Computed values

| Crystal | Space group | Case | Theory | Remark | Result |
|---|---|---|---|---|---|
| rhombohedral NiS(112̄0)/SiC(110) [F4̄3m] stack | - | - | r2SCAN+rVV10 | - | minimum interfacial distance 1.87 angstrom; interface dipole (ID) 0.37 eV |
| Ba2AuPaS5 | Cmc21 | - | r2SCAN+rVV10 | - | electric field gradient Vzz at Au 33.8 ×10²¹ V/m²; EFG asymmetry parameter η at the Au site 0.60; absolute value of eQV_zz/h at the gold nucleus 447 MHz; frequency of the uppermost Au NQR line 236 MHz |
| rhombohedral KZr₂(PO₄)₃ | R3̄c, no. 167 | at 300 K | r2SCAN | - | a-axis phonon thermal conductivity κph 1.6 W/(m·K); κL,b 1.6 W/(m·K); lattice thermal conductivity along the c axis 1.4 W/(m·K) |
| delafossite CuRhO₂ | R3̄m, no. 166 | Rhᵢ, in the growth that favours it most | r2SCAN with HSE06 band edges | - | defect formation energy of the -1 charge state for EF at the valence band edge 5.23 eV |
| orthorhombic BaLu₂O₄ | Pnma, no. 62 | Luᵢ, in the growth that favours it most | r2SCAN with HSE06 band edges | further charges may be stable | formation energy with the Fermi level at midgap 1.30 eV |
| rhombohedral Zr₄IrCu₃ | R3̄m, no. 166 | - | r2SCAN | - | electric field gradient Vzz at Ir 2.29 ×10²¹ V/m²; EFG asymmetry parameter η at the Ir site 0.00; absolute value of eQV_zz/h at the iridium nucleus 45.2 MHz; frequency of the uppermost Ir NQR line 22.6 MHz |
| tetragonal Zr₃Fe₂Ir | P4/mmm, no. 123 | - | r2SCAN | - | electric field gradient Vzz at Ir -11.7 ×10²¹ V/m²; EFG asymmetry parameter η at the Ir site 0.00; absolute value of eQV_zz/h at the iridium nucleus 232 MHz; frequency of the uppermost Ir NQR line 116 MHz |
| Li4RhTiO6 | C2 | - | r2SCAN shifted to the HSE06 gap | - | optical absorption coefficient for vertical transitions at a wavelength of 589 nm 33 per μm |
| FeRhS4 | P21/c | - | r2SCAN+SOC | - | m_orb(Fe) for M ∥ [1 0 −0.79] 0.010 μB; m_orb(Rh) for M ∥ [1 0 −0.79] 0.014 μB; μ_orb of Rh (spins ∥ b) 0.018 μB |
| monoclinic ZrAgAu | P2₁/m, no. 11 | - | r2SCAN | - | antiferromagnetic transition temperature 69 K |
| monoclinic Au₂Zn₈In | C2/m, no. 12 | - | r2SCAN | - | electric field gradient Vzz at Au -17.1 ×10²¹ V/m²; EFG asymmetry parameter η at the Au site 0.84; absolute value of eQV_zz/h at the gold nucleus 226 MHz; frequency of the uppermost Au NQR line 126 MHz |
| rhombohedral AgTaWO₆ | R3, no. 146 | - | r2SCAN | - | polaronic hole mass 8.6 m0 |
| Nb5Cu4Si4 | I4/m | neutral Nb vacancy, site 2a at 0 0 0, Nb-rich | r2SCAN | ends as Cu on Nb's site, 4.4 Å from a vacancy of Cu | energy of formation 3.19 eV |
| cubic Cs₄PtH₆ | Im3̄m, no. 229 | - | r2SCAN+rVV10 | - | number of electrons per f.u. not assigned to any atom 0.34 |
| monoclinic NaBC₆H₃F₅ | P2₁, no. 4 | electrons | r2SCAN+SOC | - | thermopower S with 1e+21 carriers/cm³ at 900 K -49 uV/K |
| hexagonal Sc₂O₂S | P6₃/mmc, no. 194 | - | r2SCAN | - | Fröhlich α (holes) 1.74; Eb (hole polaron) 123 meV; polaronic hole mass 1.6 m0 |
| α-quartz GeO₂ | - | F_O–P_Ge pair | HSE06 | - | pairing energy (Fermi level at the host's own trapped hole's level, positive if bound) -0.55 eV; pairing energy (Fermi energy at mid-gap, positive if bound) -0.55 eV |
| α-W(110)/hexagonal Pd₂Si(101̄0) stack | - | - | r2SCAN+rVV10 | the work of separation and contact potential missed their lab checks | contact potential difference Φ(film) − Φ(substrate) 0.03 eV |
| monoclinic NaSr₃MoO₆ | C2/c, no. 15 | - | r2SCAN+U | - | mh* (13° from a*) 5.9 m0; effective hole mass parallel to b 8.0 m0; effective mass of holes at 13° to the c-axis 9.4 m0 |
| tetragonal MgIn₂SnAs₄ | I4̄2m, no. 121 | - | r2SCAN+rVV10 | - | rms atomic displacement of magnesium per Cartesian direction at 0 K 0.061 angstrom; rms atomic displacement of indium per Cartesian direction at 0 K 0.042 angstrom; rms atomic displacement of tin per Cartesian direction at 0 K 0.039 angstrom; rms atomic displacement of arsenic per Cartesian direction at 0 K 0.044 angstrom |
| monoclinic Ca₂Cr₂N₃ | C2/m, no. 12 | - | r2SCAN+SOC | - | μ_orb of Cr (spins ∥ b) -0.015 μB; m_orb(Cr) for M ∥ [−0.41 0 1] -0.015 μB |
| tetragonal CrPt₆Sn | P4/mmm, no. 123 | - | r2SCAN+SOC | - | anisotropy constant K 4.44 MJ/m³; magnetocrystalline anisotropy (MCA) 3.5 meV per magnetic atom; μ₀H_K 37 T; hardness parameter κ 7.73; theoretical maximum energy product 19 kJ/m³ |
| orthorhombic LaIrAl | Pnma, no. 62 | - | r2SCAN | - | electric field gradient Vzz at Ir 29.7 ×10²¹ V/m²; EFG asymmetry parameter η at the Ir site 0.51 |
| cubic Ba₂ZrSnO₆ | Fm3̄m, no. 225 | electrons | HSE06+SOC | - | thermopower S with 1e+18 carriers/cm³ at 900 K -654 uV/K; thermopower S with 1e+19 carriers/cm³ at 900 K -457 uV/K; thermopower S with 1e+20 carriers/cm³ at 900 K -267 uV/K; thermopower S with 1e+21 carriers/cm³ at 900 K -130 uV/K |